Computed values

crystal	case	functional	remark	O 1s binding energy shift in the initial-state approximation, relative to the O mean in the pristine film [eV]	O 1s BE shift (initial state only, same atom, defective minus pristine) [eV]
a-InGaZnO₄ at a low density of 5.53 g/cm³	O atom (of a hydroxyl; neighbours In at 2.19 Å (which has 6 O), In at 2.20 Å (6 O), Zn at 2.27 Å (4 O); H at 0.981 Å; 0.98 Å from the defect) at interstitial H (charge +1; as a hydroxyl; nearest metals In at 2.6 Å, In at 2.6 Å, Zn at 2.8 Å, Ga at 3.0 Å and Ga at 3.0 Å)	DFT (r2SCAN)	not checked against measurements; a learned potential made the glass; without the cell's charged background, about 0.2 eV higher per unit of positive charge; with the core hole its sign may differ	1.30	1.81
amorphous In-Zn mixed oxide with a molar In-to-Zn ratio of 1:3	O atom (bonded to 3 Zn; to 4 Zn without the defect; 3.32 Å from the defect) at an O vacancy (charge 0; the missing O was bonded to 2 In and 2 Zn; nearest metals In at 1.7 Å, Zn at 2.3 Å, In at 2.5 Å, Zn at 2.6 Å and Zn at 3.1 Å)	DFT (r2SCAN)	not checked against measurements; a learned potential made the glass; it may ionize in a larger cell; includes a lasting rearrangement of the glass; with the core hole its sign may differ	-0.48	-0.18
amorphous oxide with a metal composition of In:Ga:Zn = 2:1:1	O atom (bonded to 3 In and 1 Zn; 3.23 Å from the defect) at an O vacancy holding one H (charge +1; as H on metal; the missing O was bonded to 1 In and 2 Ga; nearest metals In at 1.9 Å, Ga at 2.4 Å, Ga at 2.7 Å, Zn at 3.2 Å and Zn at 3.3 Å)	DFT (r2SCAN)	not checked against measurements; a learned potential made the glass; without the cell's charged background, about 0.2 eV higher per unit of positive charge; with the core hole its sign may differ	0.32	-0.19
amorphous oxide with a metal composition of In:Ga:Zn = 1:1:2	O atom (bonded to 1 In, 1 Ga and 1 Zn; 3.18 Å from the defect) at an O vacancy (charge 0; the missing O was bonded to 1 In, 1 Ga and 2 Zn; nearest metals Zn at 1.8 Å, Ga at 2.1 Å, In at 2.5 Å, Zn at 2.6 Å and Zn at 2.9 Å)	DFT (r2SCAN)	not checked against measurements; a learned potential made the glass; with the core hole its sign may differ	0.02	0.22